Simulation summary

We ran r2SCAN+rVV10 on the Wulff shape of anatase (I41/amd) TiO2 (with water at a chemical potential of -1.5 eV from a free molecule's energy at 0 K, built from the faces (001), (100), (101), (110), (112)) (remark: not checked against measurements) and found that its area share of the (101) faces is 93 %, its area share of the (001) faces is 7 %, its area share of the (112) faces is 0.0 %, its area share of the (100) faces is 0.0 % and its area share of the (110) faces is 0.0 %.